| crystal | case | theory | remark | ΔE_TS relative to the clean surface (gas-phase reference for both) [eV] |
|---|---|---|---|---|
| reaction Ru(dmpd)2* → Ru(dmpd)* + dmpd* on Ru(0001) precovered with 7.5 O per nm² | 1.59 nm² cell, dmpd: 2,4-dimethylpentadienyl | r2SCAN+rVV10//rev-vdW-DF2 | the same calculation in rev-vdW-DF2 missed its lab check on clean surfaces' barriers; the barrier may be far too high, as the path may not begin at the reactant's lowest pose; the clean surface's value is doubtful; DFT didn't follow the whole path; the saddle is mainly another motion than the bond's breaking; it binds differently on the clean surface | 0.88 |
| decomposition of surface-bound (CH₃)₃CNH₂ to surface-bound CH₃C(CH₂)(CH₃)NH₂ and H on Mo(110) with 5.3 coadsorbed I atoms per nm² | 1.12 nm² cell | RPBE//rev-vdW-DF2 | - | 1.51 |
| reaction Rh(acac)(cod)* → Rh(cod)* + acac* on Rh(111) precovered with 2.5 CH3 per nm² | 1.57 nm² cell, acac: acetylacetonate, cod: 1,5-cyclooctadiene | RPBE//rev-vdW-DF2 | the layer rearranges into a higher form than its reference, and a lower one may exist; the search may have missed a lower arrangement of the layer; DFT didn't follow the whole path; the clean surface's value is doubtful | 0.17 |
| CH₃CH₂I* → CH₃CHI* + H* step on the (111) facet of Ir precovered with 1.9 hfac per nm² | 1.61 nm² cell, hfac: hexafluoroacetylacetonate | r2SCAN+rVV10//rev-vdW-DF2 | the same calculation in rev-vdW-DF2 missed its lab check on clean surfaces' barriers; the clean surface's cell may differ in width | -0.24 |